First-principles data

formula	space group	system	theory	remark	result
N2H4* → 2 NH2* on C2H5-precovered Ru(0001) (5.9 C2H5/nm²)	-	surface cell area 1.02 nm²	RPBE//rev-vdW-DF2	the reactant is unbound in this method, so this means little	activation barrier from the adsorbed reactant 0.37 eV
diamond-cubic Ge	-	substitutional In next to substitutional N (InGe–NGe), at the measured lattice, charge -1, spin 1/2, about C3v symmetry, nucleus: In with 1 N at 2.32 Å and 3 Ge at 2.60 Å, part of the defect, 3.46 Å from the atom with the most spin	DD-PBE0 on HSE06 geometries	the cell is far too small for this state; sensitive to the k-mesh	net spin on the atom (in its Voronoi cell) 0.019 electrons
TiN(001)/a-Al2O3/TiN(001) stack	-	N on O's site (2.1 Å into the amorphous Al2O3 from the electrode's outer plane; nearest its centre are N at 0.0 Å, Al at 1.8 Å and Al at 1.9 Å) in a stack	PBEsol on r²SCAN geometries	atoms' shifts narrowly missed their lab check; one small model of the interface; the stack has a lower, rebuilt form	initial-state Al 2p binding-energy shift caused by the defect (one atom 1.8 Å from the defect's centre) -0.80 eV; initial-state Al 2p binding-energy shift caused by the defect (one atom 1.9 Å from the defect's centre, the lower in value of 2 sorts there) -0.59 eV; initial-state Al 2p binding-energy shift caused by the defect (one atom 1.9 Å from the defect's centre, the higher in value of 2 sorts there) -0.50 eV; initial-state Ti 2p binding-energy shift caused by the defect (one atom 2.1 Å from the defect's centre) 0.13 eV; initial-state O 1s binding-energy shift caused by the defect (one atom 2.6 Å from the defect's centre) -0.39 eV; initial-state O 1s binding-energy shift caused by the defect (mean over 3 atoms 2.8 Å from the defect's centre) -0.21 eV
4H-SiC	-	antisite C on the Si sublattice next to antisite Si on the C sublattice (CSi–SiC), 4H polytype, charge +1, spin 1/2, on the hexagonal site of C and the quasi-cubic site of Si, about Cs symmetry, nucleus: Si with 4 C at 1.88 to 1.90 Å, 4.84 Å from the atom with the most spin, mean of 2 alike	PBEsol on HSE06 geometries	-	net spin on the atom (in its Voronoi cell) 0.017 electrons
2H-AlN	-	substitutional B on the Al site next to substitutional Ge on the Al site (BAl–GeAl), net charge +1 e	r²SCAN	such values missed their lab check	initial-state N 1s binding-energy shift from the perfect crystal (one atom 1.0 Å from the defect's centre) 1.66 eV; initial-state N 1s binding-energy shift from the perfect crystal (one atom 2.1 Å from the defect's centre) 1.23 eV; initial-state N 1s binding-energy shift from the perfect crystal (mean over 2 atoms 2.2 Å from the defect's centre) 0.90 eV; initial-state N 1s binding-energy shift from the perfect crystal (one atom 3.0 Å from the defect's centre, the lower in value of 2 sorts there) 0.78 eV; initial-state N 1s binding-energy shift from the perfect crystal (mean over 2 atoms 3.0 Å from the defect's centre, the higher in value of 2 sorts there) 1.37 eV
amorphous mixed oxide of indium, gallium and zinc in the atomic proportions 10:1:1	-	O atom (of those within 4 Å) whose 1s level changes most at an O vacancy (charge +2)	r²SCAN ΔSCF	not checked against measurements; a learned potential made the glass; without the cell's charged background, about 0.2 eV higher per unit of positive charge; some sites aren't minima in HSE06; some sites include a lasting rearrangement of the glass	core-level O 1s binding-energy shift (relative to its element's mean in the defect-free film, mean over the 10 sites where it's bonded to 4 In) 0.28 eV
CuCl(110) facet	-	top Cu atom (originally bonded to 3 Cl) carrying 2 NH3, 1.60 nm² surface cell	r²SCAN+rVV10	a state is an ion pair, not a neutral adsorbed molecule; the whole slab distorted, so it may not be the real surface	Bader charge of the Cu atom 0.57 e; total Bader charge of the ligands 0.29 e; outward displacement of the Cu atom 1.88 Å; number of the Cu atom's remaining bonds to the surface 0
CuAl2	I4/mcm	randomly placed interstitial B atoms, 6.2 per 100 lattice sites	GGA-PBEsol	the interstitials may not be on their most stable site	density 4.43 g/cm³; volume change from the perfect crystal with as many sites (uncertain by 0.5 points or more) 3.2 %